DFT-PBEsol gives Cu2CdSnSe3Te (Cm, #8) (-1% (010) biaxial strain) a strain energy per atom of 1.532 meV atom⁻¹ and a mean biaxial stress (tension positive) of -0.949 GPa.